First-principles data

With TASK on r2SCAN geometries, we obtain for the F-43m AlAs host with silicon incorporated at 3.12% of the arsenic lattice positions (6.8×10²⁰ cm⁻³) (non-SOC calculation, ordered array of neutral impurities, host at its undoped r2SCAN lattice constants) (remark: not checked against measurements) a Fermi level position below the valence band maximum of the undoped host at the same hole concentration with a jellium background of 0.145 eV.